DFT results

- Zr2Mo2C3 (C2/m): r2SCAN plasma frequency 3.92 eV, rms Fermi velocity 4.27 ×10⁵ m/s, resistivity times mean free path 14.7 ×10⁻¹⁶ Ω m², lowest plasma frequency 3.58 eV, highest plasma frequency 4.28 eV, resistivity times mean free path along best axis 12.7 ×10⁻¹⁶ Ω m²